Computed values

| Compound | Symmetry | System | Method | Result |
|---|---|---|---|---|
| W$_4$FeNiB$_4$ | #12 | biaxially strained by -3% in the (100) plane | GGA-PBEsol | unit-cell edge length a 8.536 Å; lattice parameter b 3.070 Å; lattice constant c 8.140 Å; density 15.14 g/cm³; mean NN distance 2.062 Å; shortest Ni–neighbor distance in the first coordination shell 2.061 Å |
| NaCuSe | #129 | under uniaxial strain of +2% in the [110] direction, other dimensions fixed | HSE | theoretical lowest direct bandgap 1.205 eV |